DFT results

[DFT-LDA] Mo2SSe2Te (P-3m1), antimony-on-selenium substitution (SbSe) (site 1 of 2), substituted fraction x = 1/12: calculated gap between the highest occupied and lowest unoccupied levels = 0.000 eV
[BLYP] BGaSb2 (P-4m2), neutral interstitial boron (B_i), 32 atoms/cell: calculated gap between the highest occupied and lowest unoccupied levels = 0.000 eV
[DFT (PBE)] GaIn2Sb3 (Pm), lead-on-indium substitution (PbIn) (site 2 of 4), dopant: Pb, 12.5%: calculated gap between the highest occupied and lowest unoccupied levels = 0.000 eV
[DFT (PBEsol)] C5Si3Ti2 (P3m1), neutral silicon vacancy (VSi) (site 1 of 3), 30 atoms/cell (remark: doubtful: the moment doesn't fit the electron count, so bands are partly filled on this k-mesh): calculated gap between the highest occupied and lowest unoccupied levels = 0.000 eV
[LDA (VWN)] CdPbSeTe (R3m), gold-on-cadmium substitution (AuCd), -0.5% equibiaxial strain parallel to (0001), Au doping level 25%: calculated gap between the highest occupied and lowest unoccupied levels = 0.000 eV
[r2SCANh] AlAs3GaIn (P3m1), silicon-on-aluminum substitution (SiAl), dopant: Si, 25%: calculated gap between the highest occupied and lowest unoccupied levels = 0.000 eV
[HSEsol] Ag2Cl6Re (R-3), cadmium-on-silver substitution (CdAg), dopant: Cd, 25%: calculated gap between the highest occupied and lowest unoccupied levels = 0.000 eV, total magnetic moment per cell = 5 μB, maximum local spin moment = 2.346 μB
[r2SCAN meta-GGA] half-Heusler NiSbSc, neutral nickel vacancy (VNi), 24 atoms/cell: calculated gap between the highest occupied and lowest unoccupied levels = 0.035 eV
[HSE06@PBE] HfO4Sn (I41md), nitrogen-on-oxygen substitution (NO) (next to 2 Hf and 1 Sn), dopant: N, 12.5%: calculated gap between the highest occupied and lowest unoccupied levels = 2.258 eV, total magnetic moment per cell = 1 μB, maximum local spin moment = 0.283 μB
[r2SCAN meta-GGA] Mo4SSe3Te4 (P3m1): calculated gap between the highest occupied and lowest unoccupied levels = 0.095 eV
[PBE+D3(BJ)] As2Te3 (C2/m), neutral tellurium on the arsenic site (TeAs) (next to 1 As and 5 Te), 30 atoms/cell (remark: doubtful): calculated gap between the highest occupied and lowest unoccupied levels = 0.000 eV
[DFT (PBEsol)] Ge2SiSn (P3m1), neutral germanium vacancy (VGe) (site 2 of 6), 36 atoms/cell: calculated gap between the highest occupied and lowest unoccupied levels = 0.000 eV